As measured, the interface of SrHfO3 with Ge has a valence band offset of 3.27 eV (Ge's edge is the higher).
Task: estimate the r2SCAN+rVV10 with HSE06 band edges result for the cubic Ge(100)/orthorhombic SrHfO3(010) interface.
Answer: valence offset (film less substrate) 4.31 eV and conduction offset (film less substrate) -0.761 eV

Task: estimate the r2SCAN+rVV10 with HSE06 band edges result for the cubic ScN(100)/trigonal CaMg2N2(0001) interface.
Answer: valence offset (film less substrate) 0.127 eV and conduction offset (film less substrate) -2.26 eV

Q: What does r2SCAN+rVV10 with HSE06 band edges give for Fm-3m AgCl(110) on Ia-3 Y2O3(110)?
A: The valence offset (film less substrate) is 1.52 eV and the conduction offset (film less substrate) is -1.80 eV.

Q: What does r2SCAN+rVV10 with HSE06 band edges give for the rock-salt LiH(100)/anti-Ruddlesden-Popper Ca4P2O(001) interface?
A: The valence offset (film less substrate) is -1.06 eV and the conduction offset (film less substrate) is 0.871 eV.

Q: What does r2SCAN+rVV10 with HSE06 band edges give for the tetragonal Ba2ZrO4(001)/hexagonal perovskite Ba5Nb4O15(0001) interface?
A: The valence offset (film less substrate) is 1.36 eV and the conduction offset (film less substrate) is 1.87 eV.

Task: estimate the r2SCAN+rVV10 with HSE06 band edges result for F-43m CuI(110) on F-43m InAs(110).
Answer: valence offset (film less substrate) -0.258 eV and conduction offset (film less substrate) 2.01 eV

Q: What does r2SCAN+rVV10 with HSE06 band edges give for Fm-3m CdF2(111) on P-3m1 La2O3(0001)?
A: The valence offset (film less substrate) is -1.71 eV and the conduction offset (film less substrate) is -1.76 eV.

Q: What does r2SCAN+rVV10 with HSE06 band edges give for the rhombohedral Sr2NBr(0001)/zircon-type ZrSiO4(100) interface?
A: The valence offset (film less substrate) is 3.01 eV and the conduction offset (film less substrate) is -0.599 eV.

Task: estimate the r2SCAN+rVV10 with HSE06 band edges result for the cubic SrF2(111)/cubic Rb2PbCl6(111) interface.
Answer: valence offset (film less substrate) -1.32 eV and conduction offset (film less substrate) 5.47 eV

Q: What does r2SCAN+rVV10 with HSE06 band edges give for the trigonal MgI2(0001)/monoclinic As2Te3(001) interface?
A: The valence offset (film less substrate) is -1.93 eV and the conduction offset (film less substrate) is 1.54 eV.

Q: What does r2SCAN+rVV10 with HSE06 band edges give for Fm-3m MgS(100) on P-4m2 AlInP2(100) [zincblende (110)], fit 2?
A: The valence offset (film less substrate) is -1.58 eV and the conduction offset (film less substrate) is 0.0709 eV.

Q: What does r2SCAN+rVV10 with HSE06 band edges give for P4/nmm LaOBr(001) on P4/nmm PrOCl(001) (remark: 4f levels left out)?
A: The valence offset (film less substrate) is 0.358 eV and the conduction offset (film less substrate) is -0.509 eV.